Formula  Space group  Functional  Result
CdIn2Se4  P-42m  r2SCAN+rVV10  first-neighbor distance r(In–Se) 2.60 Å; first-neighbor distance r(Cd–Se) 2.64 Å
Na2(H2SeO3)(SeO4)·H2O  Cmc21  r²SCAN  first-neighbor distance r(H–O) 0.97 Å; first-neighbor distance r(Se–O) 1.63 Å; first-neighbor distance r(Na–O) 2.34 Å
BiRuS  P2_1/c, #14  r²SCAN  first-neighbor distance r(Ru–S) 2.32 Å; first-neighbor distance r(Bi–S) 2.71 Å
Sr2Zn3As2O2  I4/mmm  r²SCAN  first-neighbor distance r(Zn–O) 2.04 Å; first-neighbor distance r(Zn–As) 2.55 Å; first-neighbor distance r(Sr–O) 2.60 Å
Cu2S  P43212  r²SCAN  first-neighbor distance r(Cu–S) 2.27 Å
orthorhombic RuTe2  -  r²SCAN  first-neighbor distance r(Ru–Te) 2.64 Å
Pb2TiO4  Pnma  r²SCAN  first-neighbor distance r(Ti–O) 1.82 Å; first-neighbor distance r(Pb–O) 2.43 Å
MnCr2Se6  C2/m  r2SCAN+rVV10  first-neighbor distance r(Cr–Se) 2.47 Å; first-neighbor distance r(Mn–Se) 2.47 Å